Computed values

We ran PET-OMat-S (machine-learned potential) on Mn₃Nb₂Ru₃ (Cmmm) and found that its energy of formation is -0.11 eV per atom.
When C8H8Fe2N8O4S2 (P-1) (at 0.5 GPa) is calculated with HSE12s (remark: doubtful: a label or description may not fit the structure that was computed), the calculated band gap is 2.76 eV.
When Zn₆SSe₂Te₃ (Pmm2) is calculated with PBEsol (remark: doubtful), the static permittivity is 11.2.
We ran EAM (force field) on CoNi5 (P-62m) and found that its volume is 11.0 Å³ per atom.
When AlBN₂ (Pmm2) (at 2 GPa) is calculated with LDA, the hole mass (harmonic mean over directions) is 1.299 m_e.
We ran PBEsol on NaYCl₂Br₂ (R3m) and found that its mean electron mass is 1.57 electron masses.
When SrCo₃B (Imma) is calculated with PBEsol, the energy of formation is 0.03 eV per atom.
We ran r2SCAN on MgPb₂SnTe₃S (Pm) and found that its hole mass (harmonic mean over directions) is 0.167 m_e.
When W₃TiS₈ (P6̄m2) is calculated with rev-vdW-DF2, the energy of formation is -1.05 eV per atom.
We ran vdW-DF-C09 on Pt₂PdMn₃ (P3m1) (spin-restricted) (remark: doubtful: it includes the strain energy of another functional's geometry) and found that its energy relative to the ferromagnetic start is 13.27 meV per Mn atom.
We ran LDA on C₂H₆Zn (P2₁/c) (at 1 GPa) and found that its calculated band gap is 4.22 eV.
When Co4Ni4N (I4/mmm) (+3.6% uniaxial strain along [001], other dimensions held) is calculated with SevenNet-l3i5 (machine-learned potential), the energy relative to the unstrained cell is 17.00 meV/atom and the uniaxial stress, positive in tension is 14.15 GPa.